Compound & Case & Theory & Remark & Result \\
\hline
SiBr$_{3}$I on Si-terminated TaSi$_{2}$(10$\bar{1}$2) & - & rev-vdW-DF2 & - & closest I(ads)–Ta(surf) contact 3.01 Å; d$_{max}$(Br-Si) within the adsorbate 2.23 Å; Si–I bond length in the adsorbate 2.58 Å \\
EtI adsorbed on bare θ-TaN(0001), ending in Ta & molecular adsorbate, areal density 1.12 nm⁻² & rev-vdW-DF2 & the surface is metastable, as it has a lower form; at best metastable, as a reacted form is lower in r2SCAN+rVV10 & shortest bond length between an I atom of the adsorbate and an Ta atom of the surface 2.81 Å \\